DFT results

TaAl4 (space group I4/m); DFT-HSE06; volume: 16.2 Å^3/atom
Mg2NCl (space group R-3m); DFT-PBEsol (remark: without LO-TO splitting); highest optical phonon frequency at Γ: 468 1/cm
Mg2LaCdP3 (space group P63/mmc); DFT-PBEsol; volume: 23.4 Å^3/atom
TaNiGa (space group F4̄3m), -1% biaxial strain in the (001) plane; MS-PBEl; volume: 15.1 Å^3/atom